formula; system; method; remark; segregation energy for the energetically preferred site, interstitial solute in bulk CuAl2 as reference (negative = stable segregation) [eV]
O interstitial at the metastable configuration of the coincidence-lattice interface between Al-terminated θ-CuAl2(001) and N-terminated WC-type TaN(0001); one solute atom per 1.08 nm², matched at 3:15 surface cells, rotated by 15°, TaN strained by 0.1% and -3.7%; r2SCAN; "not checked against measurements; an idealized interface, with no sites tried inside the TaN; the clean interface may be only metastable; a lower structure may exist"; -0.73